Simulation summary

With DFT-PBE, we obtain for the N2TaW (11-20) surface (space group P-6m2, No. 187) (thickness t = 4.4 Å) a γ_surf of 2.4 J m-2.